## monoclinic hafnium dioxide [P2_1/c], Cu–Zr defect pair (Cu(i)–Zr(Hf)), charge +2, spin 1/2, about C1 symmetry, nucleus: Cu with 4 O at 1.90 to 1.91 Å and 2 Hf at 2.55 Å, part of the defect and with the most spin
DD-PBE0 on HSE06 geometries results
remark: transition-metal guests' couplings missed their lab check; much of the isotropic part may be the PAW potential's error; the orbital term is left out, and may be large
isotropic hyperfine coupling constant a_iso for ⁶³Cu: -363 MHz